Computed values

crystal, case, theory, remark, critical defect concentration for a 10% drop in κL at 300 K [per cm³], critical defect concentration for a 50% drop in κL at 300 K [per cm³]
GaN, "Ni-for-Ga substitution (Ni(Ga)), defects with charge -1 and 2 unpaired electrons, no phonon scattering by free carriers, mean over crystal directions", r²SCAN + T-matrix and Boltzmann transport, this method missed its lab check on dopants that give free carriers; the defect's scattering is probably a little low; leaves out scattering by the defect's spin or reorientation, 9.6e+18, 1.3e+20
InP, "K-for-In substitution (K(In)), -2 charge state, K displaced from the lattice site on relaxation, without phonon–carrier scattering", r²SCAN + T-matrix and Boltzmann transport, this method missed its lab check on dopants that give free carriers; the defect's scattering is probably a little low, 5.4e+17, 1.2e+19